- BaPdSe (space group P213), neutral Se vacancy: DFT-r2SCAN total magnetic moment change ΔM upon vacancy formation 0.00 μB
- Hf$_{2}$Ni$_{3}$Si$_{4}$ (space group Cmce, orthorhombic), neutral nickel vacancy defect (v$_\text{Ni}$): DFT-r2SCAN total magnetic moment change ΔM upon vacancy formation 0.00 μB
- BaIrAs2 (space group C2/m), neutral Ba vacancy: DFT-r2SCAN total magnetic moment change ΔM upon vacancy formation 0.00 μB
- Be$_{13}$C$_{5}$N$_{2}$ (space group Pnnm, orthorhombic), neutral nitrogen vacancy defect (v$_\text{N}$): DFT-r2SCAN total magnetic moment change ΔM upon vacancy formation 0.00 μB